When ZnPd<sub>4</sub>Pt<sub>4</sub> (I4/mmm, No. 139) is calculated with DFT (LDA), the electronic density of states near the Fermi level (within about 0.2 eV) is 1.208 states/eV per atom. We ran DFT-HSE06 on a neutral Bi-on-Sc antisite (Bi<sub>Sc</sub>) in Bi<sub>3</sub>ScS<sub>6</sub> (P2<sub>1</sub>/m, No. 11) (cell size N<sub>atoms</sub> = 40) and found that its calculated largest gap near E<sub>F</sub> is 1.604 eV and its calculated energy separation between the highest filled and lowest empty states is 1.604 eV. We ran r²SCAN+rVV10 on a (100)-oriented surface of In<sub>6</sub>Ni<sub>4</sub>La (I-42m, No. 121) (d<sub>slab</sub> = 10.0 Å) and found that its electronic density of states near the Fermi level (within about 0.2 eV) is 0.701 states/eV per atom. We ran DFT-HSE06 on a neutral missing Ge atom (v<sub>Ge</sub>) in Si<sub>3</sub>C<sub>2</sub>Ge (P-4m2, No. 115) (cell size N<sub>atoms</sub> = 48) (remark: doubtful) and found that its electronic density of states near the Fermi level (within about 0.4 eV) is 0.136 states/eV per atom. When K2TlBr3 (Immm) is calculated with LAK (remark: doubtful), the effective mass of electrons is 0.57 m_0. We ran DFT (LDA) on a freestanding sheet of scandium oxyiodide (ScOI) (C2/m, No. 12) (2-layer slab) (remark: doubtful) and found that its effective mass of electrons is 1.13 m_0. When a (110)-oriented surface of Cu<sub>7</sub>Rh<sub>3</sub> (C2/m, No. 12) (d<sub>slab</sub> = 3.5 Å) is calculated with r²SCAN+D3(BJ)-ATM, the surface energy γ is 2.31 J m-2. We ran MACE-MPA-0 (machine-learned potential) on a (110)-oriented surface of AuW (Pm-3m, No. 221) (d<sub>slab</sub> = 9.0 Å) and found that its surface energy γ is 0.50 J m-2. We ran SG4 on a (100)-oriented surface of Rh<sub>3</sub>YP (I4mm, No. 107) (d<sub>slab</sub> = 7.9 Å) and found that its calculated E<sub>g</sub> is 0.00 eV. We ran MGGAC on CuSrO<sub>6</sub>I (P312, No. 149) and found that its maximum spin magnetic moment on a single atom is 1.036 Bohr magnetons. We ran BEEF-vdW on Hf3Co2Cu (P4/mmm) and found that its electronic density of states near the Fermi level (within about 0.4 eV) is 0.928 states/eV per atom. When a freestanding sheet of AlPSiS (P3m1, No. 156) (2-layer slab) is calculated with PBEsol+D3(BJ) (remark: doubtful), the electron affinity (EA) is 5.01 eV. When the (111) surface of RuIr3 (Pm-3m) (8.8 Å film) is calculated with DFT (LDA), the E<sub>vac</sub> − E<sub>F</sub> is 5.43 eV. When Zn<sub>2</sub>CdMg<sub>3</sub>Te<sub>6</sub> (Cm, No. 8) is calculated with PET-MAD-S 1.6 (machine-learned potential), the K<sub>0</sub> is 39 GPa. When Zn<sub>2</sub>Au<sub>3</sub>Ti (P4/mmm, No. 123) is calculated with PET-OMat-S (machine-learned potential), the frequency of the lowest Γ-point optical mode (negative values denote imaginary frequencies) is 48.28 1/cm. When substitutional Fe on the Co site (Fe<sub>Co</sub>) (3-fold site) in AgCo (P-3m1, No. 164) (25% Fe doping) is calculated with r²SCAN+rVV10, the electronic density of states near the Fermi level (within about 0.4 eV) is 0.598 states/eV per atom, the spin polarization near E<sub>F</sub> is -55.71 %, the cell spin magnetic moment is 8.694 Bohr magnetons and the maximum spin magnetic moment on a single atom is 3.059 Bohr magnetons. We ran r²SCAN+D3(BJ)-ATM on a (100)-oriented surface of IrTaO<sub>4</sub> (C2/m, No. 12) (d<sub>slab</sub> = 11.9 Å) and found that its calculated smallest valence-to-conduction band gap at the same k-point is 1.262 eV. We ran r²SCAN+rVV10 on substitutional P on the As site (P<sub>As</sub>) (site 1 of 3) in SbAs<sub>3</sub>Te<sub>6</sub> (P2<sub>1</sub>/m, No. 11) (1 in every 12 substituted) (remark: doubtful: it includes the strain energy of another functional's geometry) and found that its ΔE<sub>sub</sub> is 0.42 eV. When GaInZrSc (P4mm, No. 99) is calculated with PET-MAD-S 1.6 (machine-learned potential), the frequency of the lowest Γ-point optical mode (negative values denote imaginary frequencies) is 94.80 1/cm. We ran MACE-MPA-0 (machine-learned potential) on the (110) surface of RhNi4Al5 (P4/mmm) (4.1 Å film) and found that its surface energy γ is 1.66 J m-2. We ran rev-vdW-DF2 on substitutional Cu on the Au site (Cu<sub>Au</sub>) in Ag<sub>2</sub>Au<sub>3</sub>Sr (P6/mmm, No. 191) (1 in every 18 substituted) and found that its electronic density of states near the Fermi level (within about 0.4 eV) is 0.384 states/eV per atom. When a (001)-oriented surface of Pb<sub>4</sub>CaS<sub>5</sub> (Immm, No. 71) (d<sub>slab</sub> = 10.4 Å) is calculated with DFT-HSE06, the electron affinity (EA) is 3.42 eV. We ran DFT-r2SCAN on IrPdGe (P4/nmm) and found that its cell volume per atom is 15.8 A^3/atom. We ran r²SCAN+D3(BJ) on S substituting for P in InGaPSb (I212121) (1 in 8) (remark: doubtful) and found that its ΔE<sub>sub</sub> is 0.13 eV. When a (100)-oriented surface of NiCs<sub>2</sub>Br<sub>5</sub> (I4mm, No. 107) (d<sub>slab</sub> = 15.0 Å) is calculated with r²SCAN+rVV10, the VBM depth below vacuum is 6.29 eV. When substitutional In on the Al site (In<sub>Al</sub>) in Al<sub>3</sub>MgCa<sub>2</sub> (R-3m, No. 166) (1 in every 24 substituted) is calculated with DFT-HSE06, the electronic density of states near the Fermi level (within about 0.4 eV) is 0.447 states/eV per atom. When cubic MoC (Fm-3m) is calculated with DFT (LDA), the electronic density of states near the Fermi level (within about 0.4 eV) is 0.593 states/eV per atom. We ran HISS+SOC on a (100)-oriented surface of Bi<sub>2</sub>MgBa (P4/nmm, No. 129) (d<sub>slab</sub> = 4.7 Å) and found that its VBM depth below vacuum is 3.18 eV. We ran DFT-r2SCAN on a (11-20)-oriented surface of Ga<sub>4</sub>YbMg (P-6m2, No. 187) (d<sub>slab</sub> = 4.4 Å) and found that its average nearest-neighbor distance is 2.698 Å, its film thickness (nucleus to nucleus) is 2.385 Å and its separation of the closest pair of atoms is 2.568 Å. We ran LDA (VWN) on a (111)-oriented surface of AuCu3-type uranium trialuminide (d<sub>slab</sub> = 9.7 Å) (remark: not the ground state) and found that its electronic density of states near the Fermi level (within about 0.2 eV) is 1.886 states/eV per atom, its spin polarization near E<sub>F</sub> is 52.51 % and its maximum spin magnetic moment on a single atom is 2.043 Bohr magnetons. We ran DFT-PBEsol on Fe<sub>2</sub>WMn<sub>3</sub>B<sub>4</sub> (Amm2, No. 38) and found that its electronic density of states near the Fermi level (within about 0.4 eV) is 0.697 states/eV per atom, its spin polarization near E<sub>F</sub> is 2.40 %, its maximum spin magnetic moment on a single atom is 2.134 Bohr magnetons and its ΔE<sub>mix</sub> vs. P4/mbm Mn<sub>2</sub>FeB<sub>2</sub> and P4/mbm W<sub>2</sub>FeB<sub>2</sub> is 5.830 meV atom⁻¹. When a neutral Kr interstitial (Kr<sub>i</sub>) in IrMgRbCl<sub>6</sub> (P312, No. 149) (cell size N<sub>atoms</sub> = 27) is calculated with TASK, the calculated largest gap near E<sub>F</sub> is 2.813 eV and the calculated energy separation between the highest filled and lowest empty states is 2.813 eV.